Calculated properties

* BaCoSi₂ (R3̄m): DFT (r2SCAN) unscreened Drude plasma energy 3.56 eV, lowest bare plasma energy over all polarisations 2.01 eV, lowest plasmon excitation energy 12.39 eV, plasmonic quality factor −ε1/ε2 at 633 nm 0.09, solar absorptance αs (opaque) 51 %, luminous transmittance of a 10 nm thick film 48 %
* La2AgZn (Pmm2): DFT (r2SCAN) unscreened Drude plasma energy 3.57 eV, lowest bare plasma energy over all polarisations 3.41 eV, lowest plasmon excitation energy 11.30 eV, plasmonic quality factor −ε1/ε2 at 633 nm 0.42, solar absorptance αs (opaque) 37 %, luminous transmittance of a 10 nm thick film 27 %
* PdAu2O4 (P4/ncc): DFT (r2SCAN) unscreened Drude plasma energy 1.62 eV, lowest bare plasma energy over all polarisations 1.12 eV, solar absorptance αs (opaque) 64 %, luminous transmittance of a 10 nm thick film 47 %, bandwidth of hyperbolic dispersion 0.00 eV, mean imaginary part of the interband dielectric function from 800 to 2500 nm 7.8
* Ca₂La₆CoRu (Fm3̄m): DFT (r2SCAN) unscreened Drude plasma energy 2.58 eV, lowest plasmon excitation energy 9.84 eV, plasmonic quality factor −ε1/ε2 at 633 nm 0.11, solar absorptance αs (opaque) 40 %, luminous transmittance of a 10 nm thick film 29 %, mean imaginary part of the interband dielectric function from 800 to 2500 nm 39
* CaPdGe₂ (Immm): DFT (r2SCAN) unscreened Drude plasma energy 3.44 eV, lowest bare plasma energy over all polarisations 2.13 eV, lowest plasmon excitation energy 14.50 eV, plasmonic quality factor −ε1/ε2 at 633 nm 0.23, solar absorptance αs (opaque) 43 %, luminous transmittance of a 10 nm thick film 31 %
* La₂Ga₇Al (P4̄m2): DFT (r2SCAN) unscreened Drude plasma energy 4.63 eV, lowest bare plasma energy over all polarisations 3.48 eV, lowest plasmon excitation energy 13.47 eV, plasmonic quality factor −ε1/ε2 at 633 nm 0.20, solar absorptance αs (opaque) 34 %, luminous transmittance of a 10 nm thick film 16 %
* La₃Ag₂Au₉ (Immm): DFT (r2SCAN) unscreened Drude plasma energy 3.72 eV, lowest bare plasma energy over all polarisations 2.96 eV, lowest plasmon excitation energy 22.86 eV, plasmonic quality factor −ε1/ε2 at 633 nm 0.53, solar absorptance αs (opaque) 39 %, luminous transmittance of a 10 nm thick film 38 %
* YBiTe (P4/nmm): r2SCAN+rVV10 unscreened Drude plasma energy 4.61 eV, lowest bare plasma energy over all polarisations 0.90 eV, lowest plasmon excitation energy 15.49 eV, solar absorptance αs (opaque) 48 %, luminous transmittance of a 10 nm thick film 48 %, bandwidth of hyperbolic dispersion 1.39 eV
* VFeRuZn (F4̄3m): DFT (r2SCAN) unscreened Drude plasma energy 2.30 eV, lowest plasmon excitation energy 7.66 eV, solar absorptance αs (opaque) 37 %, luminous transmittance of a 10 nm thick film 12 %, mean imaginary part of the interband dielectric function from 800 to 2500 nm 53
* Ni₃RhB₂ (C2/m): DFT (r2SCAN) unscreened Drude plasma energy 4.08 eV, lowest bare plasma energy over all polarisations 3.66 eV, lowest plasmon excitation energy 18.09 eV, solar absorptance αs (opaque) 43 %, luminous transmittance of a 10 nm thick film 26 %, bandwidth of hyperbolic dispersion 0.00 eV
* Mg₂Ag₃Au₂ (C2/m): DFT (r2SCAN) unscreened Drude plasma energy 7.14 eV, lowest bare plasma energy over all polarisations 6.81 eV, plasmonic quality factor −ε1/ε2 at 633 nm 2.6, solar absorptance αs (opaque) 17 %, luminous transmittance of a 10 nm thick film 39 %, bandwidth of hyperbolic dispersion 0.00 eV
* Pt₂Ga₂Bi (I4/mmm): DFT (r2SCAN) unscreened Drude plasma energy 6.22 eV, lowest bare plasma energy over all polarisations 4.76 eV, lowest plasmon excitation energy 15.50 eV, plasmonic quality factor −ε1/ε2 at 633 nm 0.59, solar absorptance αs (opaque) 32 %, luminous transmittance of a 10 nm thick film 23 %